First-principles data

[r2SCAN] amorphous InGaZnO₄ quenched at 270 K/ps, In atom (with a share of the trapped electrons; neighbours O at 2.05, 2.13 and 2.18 Å; nearest metal In at 2.80 Å; 4.16 Å from the defect) at an O vacancy holding one H (charge -1; as H on metal; the missing O was bonded to 2 In and 2 Ga; nearest metals Ga at 1.8 Å, Ga at 2.3 Å, In at 2.5 Å, Zn at 3.4 Å and In at 3.5 Å) (remark: such values missed their lab check, which had only other elements; a learned potential made the glass; the structure isn't a minimum in HSE06; it may ionize in a larger cell; metals trap two of the electrons, and in HSE06 such forms are almost never as stable as charge +1; includes a lasting rearrangement of the glass): quadrupole coupling constant C_Q of ¹¹⁵In = 297 MHz, η (EFG) = 0.68